Computed values

Mg4RhIrGe2 in P-6m2, (10-10) surface, ending in Mg2Rh over Mg2Ir and, on the other side, ending in 2 Ge over Mg2Ir; DFT (r2SCAN); mean surface energy: 1.43 J/m²; mean tensile surface stress averaged over directions: 1.4 N/m
Li8TaNb7O24 in R3, (10-10) surface, ending in 4 O over Li4Nb4O4 and, on the other side, ending in 4 O over Li4TaNb3O4; DFT (r2SCAN); mean surface energy: 1.21 J/m²; filled surface states above valence top: 0.22 eV; empty surface states below conduction bottom: 0.58 eV; mean tensile surface stress averaged over directions: -0.1 N/m
In4Mg4Sr3(0 0 1) slab in Immm, no. 71, outermost layer Sr, subsurface 2 Mg and, on the other side, outermost layer SrIn2, subsurface Sr; DFT (r2SCAN); mean surface energy: 0.72 J/m²; mean tensile surface stress averaged over directions: 0.2 N/m
MgSi23(1 0 0) slab in Pm-3n, no. 223, outermost layer 2 Si, subsurface 4 Si and, on the other side, outermost layer MgSi6, subsurface 2 Si; DFT (r2SCAN); mean surface energy: 1.16 J/m²; mean tensile surface stress averaged over directions: -0.7 N/m